DFT results

[CCSD(T)//ωB97X-D3(BJ)] the gas-phase ion-pair formation e⁻ + CFClBr2 → CFClBr⁺ + Br⁻ + e⁻ (remark: not checked against measurements): thermodynamic threshold energy at 0 K = 7.35 eV
[B2GP-PLYP-D3(BJ)//ωB97X-D3(BJ)] the gas-phase ion-pair formation e⁻ + SnMe3(CH2SiMe3) → SnMe2(CH2SiMe3)⁺ + CH3⁻ + e⁻ (remark: not checked against measurements): thermodynamic threshold energy at 0 K = 8.92 eV